[r²SCAN] ScSeS(011) surface (P-1, no. 2): specific surface energy = 0.2 J/m²